DFT results

r2SCAN+rVV10 run on a free-standing (112) film of 8 cation layers cut from tetragonal (P42/nmc) Hf0.5Zr0.5O2, indexed on a 3.6 × 3.6 × 5.2 Å cell, Hf and Zr in alternate planes, with 5 H2O taken up on each face per 37 Å² cell (remark: not checked against measurements; it may have no barrier to the lower form; some molecules are loosely bound and turn easily; sensitive to the arrangement of H; only metastable) finished: interlayer spacing between cation layers 7 and 8 (numbered from the surface with the higher vacuum level) = 1.782 Å